Calculated properties

With r2SCAN on HSE06 geometries, we obtain for the Zn–Nb complex (Zn$_{\mathrm{Sn}}$–Nb$_{\mathrm{Sn}}$) in rutile stannic oxide (charge +1, spin 1, about C1 symmetry, nucleus: Nb with 6 O at 1.83 to 2.10 Å, part of the defect, 4.89 Å from the atom with the most spin) (remark: transition-metal guests' couplings missed their lab check; in a test radical the isotropic part was over 25% off the all-electron value) an isotropic part of the ⁹³Nb hyperfine tensor of -0.43 MHz and an anisotropic hyperfine constant b of ⁹³Nb (A∥ = a + 2b) of 0.10 MHz.

Calculations on a Zr substitutional on Zn (Zr$_{\mathrm{Zn}}$) in rhombohedral indium gallium zinc oxide [R3m] (ordered model, q = +2, n$_{def}$ = 1×10²⁰ cm⁻³, without phonon-carrier scattering) with r2SCAN + T-matrix and Boltzmann transport (remark: this method missed its lab check on dopants that give free carriers; the defect's scattering is probably a little low; the real, disordered material conducts heat much less well) yield a lattice contribution to the thermal conductivity in the c direction at 300 K of 15.8 W/(m·K).

Calculations on Si$_{2}$H$_{6}$* → SiH$_{3}$SiH$_{2}$* + H* on Mo(321) precovered with 5.4 Si/nm² (surface cell area 1.11 nm²) with harmonic transition-state theory on rev-vdW-DF2 (remark: this method missed its lab check on clean surfaces' barriers) yield a log10 of the reactive sticking coefficient at 300 °C of 0.0.

With GGA-PBEsol, we obtain for randomly distributed substitutional Cu on Hf sites in cubic hafnium mononitride [Fm-3m] (c = 2.9/100 per lattice site, or 6% relative to Hf sites only) a r.m.s. atomic displacement √⟨u²⟩ relative to the lattice sites of 0.12 angstrom and a max. principal strain vs. ideal crystal of equal volume, any cell, ±2 % points of 0.1 %.

With rev-vdW-DF2, we obtain for the reaction Al(N(CH3)2)3* + ZrBr4* → Al(N(CH3)2)3Br* + ZrBr3* on Al-terminated D023-ZrAl3(110) (remark: this method missed its lab check) a barrier height from the separately adsorbed reactants of 1.38 eV.

With DD-r2SCAN, we obtain for the vacancy–Si complex (Vac$_{\mathrm{Hf}}$–Si$_{\mathrm{Hf}}$) in zircon-type hafnium orthosilicate (energetically preferred configuration in each charge state) (remark: not checked against measurements) a relaxation volume ΔV$_{rel}$ of the 0 charge state of 4.4 Å^3.

With r2SCAN+rVV10, we obtain for the reaction Zn-O + H2 → Zn-H + H-O of one molecule with one Zn-O bond in ZnSnO$_{3}$ in non-crystalline form (single representative site, r(Zn–O) = 1.99 Å, 4 O on the attacked Zn, 4 Zn on the leaving O, angles to the bond 90°/109°/113°) (remark: a learned potential made the glass; other bonds change too; reducing the cations instead may be far more favourable) a zero-point vibrational energy correction to the reaction energy (isolated molecule and bare glass as reactants) of 0.25 eV.

Calculations on an ordered monolayer of the thiol C2H6S (R-SH → RS* + H*, R = ethyl, H* on a surface anion) on bare GaN(10-10) (3.04 molecules per nm², 1 per cell) with rev-vdW-DF2 (remark: not checked against measurements) yield a SAM formation energy per molecule vs the unfunctionalized surface and gas-phase precursor (negative if exothermic) of -2.83 eV and a SAM formation energy per area vs the unfunctionalized surface and gas-phase precursor (favorable when negative) of -8.6 eV/nm².

With r2SCAN with semicore states, we obtain for an O atom (bonded to 2 In and 2 Ga at 1.90 to 2.29 Å) in amorphous ternary oxide containing indium and gallium in a mole ratio of 2 to 1 (pristine structure from quench run 5) (remark: such values missed their lab check; a learned potential made the glass) a ¹⁷O QCC (C_Q) of 2.43 MHz.

Calculations on a Ga atom (bonded to 5 O; 3.48 Å from the defect) at an O vacancy holding one H (charge -1; as H on metal; the missing O was bonded to 1 In and 3 Ga; nearest metals Ga at 1.7 Å, Ga at 1.9 Å, Ga at 2.2 Å, In at 2.5 Å and Ga at 3.4 Å) in amorphous ternary oxide containing indium and gallium in a mole ratio of 1 to 2 with r²SCAN (remark: not checked against measurements; a learned potential made the glass; it may ionize in a larger cell; metals trap two of the electrons, and in HSE06 such forms are almost never as stable as charge +1; without the cell's charged background, about 0.2 eV higher per unit of positive charge; with the core hole its sign may differ) yield a Ga 1s XPS binding energy shift (initial-state approximation) referenced to the mean of all Ga sites in the defect-free film of -0.44 eV and an initial-state ΔBE(Ga 1s) vs. the same atom without the defect of -0.24 eV.

With r2SCAN on r2SCAN+rVV10 geometries, we obtain for intact adsorbed MeOH on clean (111) surface of Cu$_{2}$O (adsorption density 0.81 nm⁻²) (remark: another termination may be more stable; the surface is metastable, as it has a lower form; includes a rearrangement of the slab) a vacuum level with the adsorbate relative to that of the adsorbate-free surface of -0.72 eV.

With RPBE//rev-vdW-DF2, we obtain for the reaction Ir(hfac)(CO)2* → Ir(CO)2* + hfac* on Ir(111) precovered with 7.4 Si per nm² (1.61 nm² cell, hfac: hexafluoroacetylacetonate) (remark: only an estimate, as no saddle converged; the clean surface's value is doubtful) a ΔΔE_TS (covered − clean, each vs. gas phase) of -0.37 eV.

Calculations on a Pt substitutional on Al (Pt$_{\mathrm{Al}}$) in sapphire (aluminum oxide) (charge 0, spin 1/2, about C1 symmetry, nucleus: O with 3 Al at 1.86 to 2.04 Å and 1 Pt at 2.03 Å, 2.03 Å from the atom with the most spin) with HSE yield a Fermi contact hyperfine coupling a$_{iso}$ of ¹⁷O of -16.6 MHz, an axial component of the ¹⁷O hyperfine tensor, (A∥ − A$_{iso}$)/2 of -4.01 MHz, a ¹⁷O quadrupole coupling constant of -4.37 MHz, a quadrupolar asymmetry parameter η$_{Q}$ of 0.79, a Voronoi spin population of the atom of 0.018 electrons and a N$_{s}$↑ − N$_{s}$↓ in the atom's PAW sphere of 0.002 electrons.

Calculations on (111)-oriented bixbyite Y$_{2}$O$_{3}$ hydroxylated to 3.1 bridging OH per nm² and then covered with 4.1 adsorbed HCl per nm² (1.94 nm² surface cell) with r2SCAN+rVV10 (remark: a rebuilt layer, which a real surface needn't reach) yield a surface-modification-induced change in vacuum level relative to the electrostatic potential at the slab center of 1.01 eV.

Calculations on AlCl3(ads) on (Al,Sc)-terminated Al3Sc(111) with Br preadsorbed at 7.7 nm⁻² (1.16 nm² cell) with rev-vdW-DF2 (remark: this method missed its lab check on clean surfaces) yield an E$_{ads}$ (negative if bound) of -0.61 eV.

Calculations on the band of the free N-H stretch of hydrogen-bonded NH2 bonded to Al (one mode per cell) at the reacting site before the step N-H* + N-Hf(NH2)3* → (N)2Hf(NH2)2* + NH3 (earlier: HfCl4 binds at N-H and loses Cl as HCl, then NH3 replaces the grafted group's Cl with NH2, releasing HCl (three times)) on AlN(10-10) surface with each top-layer Al capped by one NH$_{2}$ and each top-layer N by one H (cell area 0.9 nm²) with rev-vdW-DF2 yield a wave number (harmonic) of 3473 cm⁻¹.

With rev-vdW-DF2, we obtain for the reaction CH3NH* → CH3N* + H* on Al/Cu-terminated θ-CuAl2(101) a nitrogen-hydrogen distance in the activated complex (bond being broken) of 1.56 angstrom, a transition-state imaginary-mode wavenumber with immobile slab atoms, sign dropped of 1111 cm⁻¹, a q$_{ads}$(TS), net Bader charge of -1.31 e and a ZPVE correction to the forward barrier height of -0.23 eV.

With GGA-PBEsol, we obtain for Be-substituted wurtzite ZnO (25% cation-site substitution) ((0001) film, biaxial strain ε = -1%, one Zn$_{36}$Be$_{12}$O$_{48}$ quasirandom cell, lowest-lying unconstrained +P to −P path found, 48 f.u.) (remark: not checked against measurements) a ferroelectric switching barrier of 47.6 meV per formula unit.

With r2SCAN + harmonic transition-state theory, we obtain for N hopping between interstitial positions in tetragonal niobium trialuminide [I4/mmm] (slowest direction, parallel to [001]) (remark: not checked against measurements) a log₁₀ D (D in m²/s) at 100 °C of -24.2, a log₁₀ D (D in m²/s) at 400 °C of -15.8, a log₁₀ D (D in m²/s) at 800 °C of -12.0, a diffusion E$_{a}$ (local Arrhenius slope, 400 °C) of 1.38 eV and a log₁₀ of the diffusivity prefactor in m²/s at 400 °C of -5.5.

With RPBE on r2SCAN+rVV10 geometries, we obtain for a wurtzite-phase Al$_{0.67}$Sc$_{0.33}$N(0001) layer between two molybdenum (110) contacts held at the same potential (8 cation planes thick, ordered alloy with zigzag chains of the rarer cation, bcc Mo strained to fit the film, abrupt single-domain model, with 1/3 N added for each outermost cation at its top interface, polarized toward the top interface) (remark: not checked against measurements) an out-of-plane electric field in the film (negative when opposite to the polarization) of 2.9 MV/cm.

With HSE, we obtain for C_O + H near the interface of amorphous Al$_{2}$O$_{3}$ on amorphous InGaZn$_{4}$O$_{7}$ (at a depth of 1.9 Å in amorphous InGaZn$_{4}$O$_{7}$ from interface 1) (remark: one site in one model; the passivant doesn't stay bonded at the defect) a spin-only total magnetic moment of the supercell, charge state +4 of 1 Bohr magnetons and a maximum on-site spin moment from Hirshfeld partitioning, on C, charge state +4 of 0.33 Bohr magnetons.

Calculations on chlorine loss from adsorbed SiClF$_{2}$ (SiClF$_{2}$* → SiF$_{2}$* + Cl*) on the Mo/Si-terminated (110) slab of tetragonal MoSi$_{2}$ with rev-vdW-DF2 (remark: not checked against measurements) yield a reaction energy with each species adsorbed separately of 0.03 eV.

Calculations on the Sc–C complex (Sc$_{\mathrm{Hf}}$–C$_{\mathrm{O}}$) in baddeleyite-type hafnia (charge +1, spin 1, on the O site with 3 Hf at a mean 2.08 Å, about C1 symmetry, nucleus: O with 4 Hf at 2.16 to 2.29 Å, 2.65 Å from the atom with the most spin) with HSE (remark: the ground state is unsure) yield a smallest-magnitude principal value of the ¹⁷O hyperfine tensor of -2.77 MHz, a ¹⁷O A-tensor eigenvalue of intermediate magnitude of -3.42 MHz, a largest-magnitude principal value of the ¹⁷O hyperfine tensor of -9.10 MHz and a core contribution to the ¹⁷O Fermi contact term of 1.46 MHz.

With rev-vdW-DF2//r2SCAN+rVV10, we obtain for the reaction SiCl3* → SiCl2* + Cl* (decomposition of an adsorbed fragment; the group's Cl moves to a surface Si atom that is two bonds from its site, and its Si atom bonds to a surface Ge atom that is two bonds from its site) at the two atoms of one dimer (Si-SiCl3 and Si-Cl) on otherwise clean pseudomorphic Si$_{0.5}$Ge$_{0.5}$(001)-2×1 on Si (−2.0% in-plane strain) (2.36 nm² surface cell) (remark: r2SCAN+rVV10 missed its lab check on barriers; a state with two lone dangling bonds may have a lower, spin-polarized form; one random arrangement of the alloy) an activation energy of the reverse reaction of 0.38 eV.